First-principles data

trigonal SiTe in P3̄m1 / hybrid DFT (HSE06) / calculated band gap: 0.0 eV [experimental value: SiTe (amorphous): optical gap 1.24 eV (mobility edge to mobility edge transition, pump-probe reflectivity)]
monoclinic SrLaAgTe₃ in C2/m / r2SCAN+rVV10 / calculated band gap: 0.9 eV
tetragonal BaLa₂In₂O₇ in P4₂/mnm / hybrid DFT (HSE06) / calculated band gap: 4.1 eV
orthorhombic HfSb in Cmcm / DFT (r2SCAN) / calculated band gap: 0.0 eV
CsIrPoO6 in Imma / DFT (r2SCAN) / calculated band gap: 0.0 eV
monoclinic Tl₂CuHgBr₆ in C2/m / hybrid DFT (HSE06) / calculated band gap: 1.9 eV
trigonal Mg₃Ag₂Zn₂P₄ in P3̄m1 / hybrid DFT (HSE06) / calculated band gap: 0.0 eV
hexagonal Zr₃CoNiCuAl₃ in P6̄ / DFT (r2SCAN) / calculated band gap: 0.0 eV